DFT results

Compound; Symmetry; System; Method; Remark; Result
amorphous 1:3:2 indium-gallium-zinc oxide; -; "O atom (bonded to 2 Ga and 1 Zn; 3.89 Å from the defect) at an O vacancy holding one H (charge +1; as H on metal; the missing O was bonded to 2 Ga and 1 Zn; nearest metals Ga at 2.0 Å, Ga at 2.0 Å, Zn at 2.9 Å, Ga at 3.2 Å and Ga at 3.3 Å)"; DFT-r2SCAN; "such values missed their lab check; a learned potential made the glass"; "electric quadrupole coupling constant C_Q of the O-17 nucleus 3.99 MHz; EFG tensor asymmetry 0.21"
β-Si₃N₄(0001) slab terminated by 6.0 NH₂ and 6.0 NH per square nanometer of surface; -; "N atom (in C4H15HfN4; bonded to 2 C and Hf; one of 2 alike) of the adsorbed product of the step N-Hf(NMe2)3* + N2H4 → N-Hf(NMe2)2(NHNH2)* + HNMe2 (earlier: Hf(NMe2)4 binds at N-H and loses NMe2 as HNMe2), adsorption density 0.67 nm⁻²"; HSE06 ΔSCF on r2SCAN+rVV10 geometries; "its lab check passed, but had no case like this; the product may have lower forms"; "N 1s XPS peak position on a binding-energy scale zeroed at the adsorbate-free surface's vacuum level and calibrated with one measured line 401.23 eV; N 1s core-level shift with respect to the substrate line 0.80 eV"
Ru; P6₃/mmc; interstitial chlorine atom, 1 bar Cl₂ atmosphere, in the absence of compound formation; r2SCAN+rVV10 on rescaled r2SCAN geometries; "not checked against measurements; the small cell strains the interstitial, raising its energy"; "log10 of the chlorine solubility (atoms per host atom) at 100 °C -96.7; log10 of the chlorine solubility (atoms per host atom) at 400 °C -55.8; log10 of the chlorine solubility (atoms per host atom) at 800 °C -36.8"
thermal ALD of Mo on Mo(110) from MoOCl3, then CH3CH2I, then H2; -; doses: 10 Pa for 2 s then 100 Pa for 10 s then 100 Pa for 10 s, with 5 s purges; a mean-field microkinetic model on RPBE//rev-vdW-DF2 (worse than guessing on published processes); "this model missed its lab check; saturation is unsure, as dense layers rebuild the surface; no growth of Mo; that may be false, as this functional puts deposition too far uphill"; "net GPC (Mo, 100 °C) 0.00 atoms/nm²; net GPC (Mo, 200 °C) 0.00 atoms/nm²"
Al₃Sc (L12, Cu3Au structure type), Σ5 (210)[001] symmetric tilt GB, Ru on Al site; -; solute concentration at the boundary of 1 atom/1.12 nm²; RPBE; not checked against measurements; change in ideal work of separation per segregant atom, Rice-Wang thermodynamic model, segregant at its most favourable site on either fracture surface (negative if embrittling) 0.80 eV
amorphous HfO₂ surface with an OH density of 6.7 nm⁻²; -; "dimethylbis(methylcyclopentadienyl)hafnium adsorbed on a full inhibitor layer of (dimethylamino)trimethylsilane (bound by SiMe3(NMe2) + H* → SiC3H9* + C2H7N; 2.5 per nm²), less one molecule per cell,, 1.19 nm² surface unit cell"; transition-state theory on ωB97M-V//r2SCAN+rVV10; "not checked against measurements; one patch of a glass that a learned potential made; with estimated vibrations"; "Arrhenius activation energy E_a,des for desorption of the intact molecule, T = 250 °C 1.13 eV; log10 k_des (k_des in s⁻¹) for desorption of the intact molecule at 150 °C 4.9; log10 k_des (k_des in s⁻¹) for desorption of the intact molecule at 250 °C 7.5; log10 k_des (k_des in s⁻¹) for desorption of the intact molecule at 350 °C 9.2"
α-Al₂O₃; R3̄c; defect pair of a nitrogen atom occupying an oxygen lattice site and an interstitial copper atom, ground-state structure at each charge state q; DFT-r2SCAN; not checked against measurements; "lowest eigenvalue of the elastic dipole tensor in charge state 0 (positive for lattice expansion) 16.2 eV; intermediate principal elastic dipole component, charge 0 (sign convention: positive = expansive) 18.3 eV; maximum eigenvalue of the elastic dipole tensor P_ij for q = 0 (positive = expansive) 25.7 eV"
reaction of [Zn(H₂O)₆]²⁺ with CHO₂⁻ in water to give [Zn(CHO₂)(H₂O)₅]⁺ and H₂O; -; ligand, in any protonation state: formate; ωB97M-V/SMD//B3LYP-D4 with 12 explicit outer waters; "this method missed its lab check; the method's mean absolute error on like measurements is 1.8 log units"; "lg K for complex formation at 25 °C 2.9; ΔG°_rxn(25 °C) -16.3 kJ mol⁻¹"
clean Si(111)-2×2 with adatoms; -; "reaction Ga(CH3)3(g) → Ga(CH3)2* + CH3* (dissociative adsorption; Ga(CH3)2 goes to the Si rest atom and CH3 to the Si adatom) at an adatom and the nearest rest atom (bare Si and bare Si), 1.54 nm² surface cell"; r2SCAN+rVV10; -; "saddle-point distance R(Ga···Si) of the bond formed in the reaction 2.53 Å; saddle-point distance R(C···Si) of the bond formed in the reaction 2.53 Å; TS bond length of the scissile Ga-C bond 2.17 Å; imaginary wavenumber of the transition state (lower limit) 306 cm-1"
amorphous 4:2:3 indium-gallium-zinc oxide; -; 16 Ga atoms, defect-free quenched configuration #4; DFT-r2SCAN; "such values missed their lab check; a learned potential made the glass"; "mean absolute ⁷¹Ga quadrupolar coupling constant C_Q over all sites 17.7 MHz; site-averaged magnitude of the ⁷¹Ga NMR quadrupolar coupling C_Q (11 sites with 4 O in the first coordination shell) 20.0 MHz; site-averaged magnitude of the ⁷¹Ga NMR quadrupolar coupling C_Q (5 sites with 5 O in the first coordination shell) 12.6 MHz"
polar orthorhombic (Pca21) Hf0.5Zr0.5O2 with Mo on 12.5% of the cation sites and compensating vacancies on 6.25% of the cation sites; -; stress-free, one quasi-random Zr14Hf12Mo4O64 cell, lowest unconstrained path found for polarization reversal in 32 formula units; r2SCAN+rVV10; not checked against measurements; polarization reversal barrier 27.5 meV per formula unit
the sublimation 1/4 Cu4(C3H9O3P)4(O2CCF3)4(s) → CuC5F3H9O5P(g) (C3H9O3P has SMILES COP(OC)OC); -; molecular crystal, space group P-1, 2 formula units per primitive cell, an ordered model of a disordered crystal; r2SCAN-D4//rev-vdW-DF2; the same calculation in rev-vdW-DF2 missed its lab check on differences between like compounds; "E_sub (no ZPE or thermal corrections) 156.2 kJ mol⁻¹; molar enthalpy of sublimation at T = 298 K 151.7 kJ mol⁻¹"
Al₃Zr; I4/mmm; Al lattice sites left vacant at random, Al3Zr-type structure, defects on 4% of Al positions, 2.9 per 100 lattice sites overall; r2SCAN on PBEsol geometries; -; "estimated relative weight of Zr states in the Fermi-level PDOS 77 %; estimated relative weight of Al states in the Fermi-level PDOS 23 %"
gaseous CoH(N(SiH3)2)Cp(CO); -; -; ωB97X-D3(BJ); -; electric dipole moment 4.90 D
amorphous In2O3; -; In atom (bonded to 5 O at 2.08 to 2.23 Å) (the higher in coupling of 2 such), defect-free, quenched sample 2; LAK on r2SCAN geometries; "such values missed their lab check, which had only other elements; a learned potential made the glass"; ¹¹⁵In NMR quadrupolar coupling parameter C_Q -135 MHz
Ge(100)-(2×1):H with one H per dimer atom; -; reaction Ge-H* + BCl3 → Ge-Cl* + BHCl2, 1.28 nm² surface unit cell; ωB97M-V//r2SCAN+rVV10; not checked against measurements; "ΔE, separated reactants → adsorbed products -0.44 eV; overall reaction energy, separated reactants to separated products -0.09 eV; energy required to desorb the gaseous product 0.36 eV"
(101) surface of α-cristobalite SiO₂ with a single-silanol density of 4.9 nm⁻²; -; "O atom (in C3H7O2Si; bonded to C and Si) of the adsorbed product of the step O-SiMe2(NMe2)* + HCOOH → O-SiMe2(O2CH)* + HNMe2 (earlier: SiMe2(NMe2)2 binds at O-H and loses NMe2 as HNMe2), adsorption density 0.61 nm⁻²"; HSE06 ΔSCF on r2SCAN+rVV10 geometries; "not checked against measurements; the product may have lower forms"; chemical shift ΔE_b of the oxygen 1s binding energy relative to oxygen bonded to carbon in HCOOH vapour 0.66 eV
a-InGaZnO₄ cooled at a rate of 270 × 10¹² K/s; -; "In atom (neighbours O at 2.06, 2.09, 2.11, 2.20 and 2.35 Å; nearest metal Ga at 2.92 Å; 2.33 Å from the defect) at an O vacancy (charge +1; the missing O was bonded to 2 In and 1 Ga; nearest metals Ga at 1.3 Å, In at 2.3 Å, In at 3.0 Å, Zn at 3.1 Å and Zn at 3.6 Å)"; LAK on r2SCAN geometries; "not checked against measurements; a learned potential made the glass; it may ionize in a larger cell; the isotropic part lacks core polarization; this form is never the stable one in HSE06"; "¹¹⁵In hyperfine tensor average (A_xx + A_yy + A_zz)/3 298 MHz; principal value of A(¹¹⁵In) with the smallest magnitude 285 MHz; second-strongest principal hyperfine coupling to the indium-115 nucleus 286 MHz; largest-magnitude principal value of the ¹¹⁵In hyperfine tensor 324 MHz"
amorphous 2:1:1 indium-gallium-zinc oxide; -; Ga atom (bonded to 4 O at 1.81 to 1.91 Å), defect-free quenched configuration #1; r2SCAN with semicore states; "such values missed their lab check; a learned potential made the glass"; C_Q(⁷¹Ga) 18.2 MHz
Pca2_1 ZrO₂:Ge with 3.12% Ge on the cation sublattice and 3.12% uncompensated O vacancies on the O sublattice; -; zero external stress, one Zr₃₁GeO₆₂ SQS supercell, one domain, index 1 for the long axis and 3 for the polar axis, pointing along P relative to fluorite; DFT-PBEsol; not checked against measurements; "piezoelectric strain constant d33 -2.8 pm/V; piezoelectric strain constant d31 -2.0 pm/V; piezoelectric strain constant d32 -4.1 pm/V; piezoelectric strain constant d15 -2.9 pm/V; piezoelectric strain constant d24 9.8 pm/V; effective d33,f of a film clamped by its substrate, along c -4.84 pm/V"
O-vacancy defect near the interface of an amorphous HfO₂ film on amorphous In₃GaZn₂O₈; -; a-In₃GaZn₂O₈ side of interface 1, d = 6.4 Å; DFT-HSE06; "one site in one model; one charge is only metastable; a lower structure may be missing; this method missed its lab check"; trap energy E_T − E_V for the +2/+1 transition, with respect to the a-In₃GaZn₂O₈ valence band 3.74 eV
substitutional In impurity at a lattice site 4.4 Å beneath the (111) surface of Ir; -; -; BEEF-vdW on rescaled rev-vdW-DF2 geometries; the same calculation in rev-vdW-DF2 missed its lab check on pure metals; In-on-Ir defect formation energy E_f (chemical potentials: gas-phase InH₃ − 3/2 H₂ for In, elemental solid for Ir) -1.22 eV
amorphous In-Zn oxide (In:Zn = 1:1); -; "O atom (bonded to 2 In and 1 Zn; 3.37 Å from the defect) at an O vacancy holding one H (charge -1; as H on metal; the missing O was bonded to 3 In and 1 Zn; nearest metals In at 1.7 Å, In at 2.3 Å, In at 2.5 Å, In at 2.5 Å and Zn at 3.5 Å)"; DFT-r2SCAN; "such values missed their lab check; a learned potential made the glass; it may ionize in a larger cell; metals trap two of the electrons, and in HSE06 such forms are almost never as stable as charge +1"; "electric quadrupole coupling constant C_Q of the O-17 nucleus 3.94 MHz; EFG tensor asymmetry 0.48"
gas-phase reaction Si(nPr)(OMe)3 + NH3 → Si(nPr)(NH2)(OMe)2 + MeOH; -; -; CCSD(T)//PBE0-D3(BJ); not checked against measurements; ΔH(298 K) of reaction 49.9 kJ mol⁻¹